DFT results

Q: What does r²SCAN give for Zr4Sn4Fe2CoNi (P4, No. 75) (remark: doubtful: it includes the strain energy of another functional's geometry)?
A: The mixing energy relative to Zr2Sn2FeCo and Zr2Sn2FeNi in the P4212 structure is -19.32 meV/atom.